| Crystal | Space group | Method | avg. NN distance at the Sn site (8 neighbors) [Å] |
|---|---|---|---|
| WSn3STe7 | Pm | r2SCAN+rVV10 | 3.195 |
| ordered SnSe0.25Te1.75 | Pm | PBE+D3(BJ) | 3.263 |
| Sn4S3Te5 | Pm | r2SCAN+D3(BJ) | 3.088 |